DFT results

1. Ca3Cu2O5 in Immm, (010) surface, 7.6 Å film: WC electron affinity 3.92 eV
2. hexagonal CoNiCu2 in P-6m2, #187, (11-20) facet, 3.7 Å film: HSE06 (remark: doubtful: it includes the strain energy of another functional's geometry) surface energy 1.52 J/m2
3. monoclinic Fe2Co3PdPt in Cm, #8: EAM (force field) volume 12.2 Å³/atom
4. cubic Mn2FeGa in Fm-3m, #225: LDA computed band gap 0.00 eV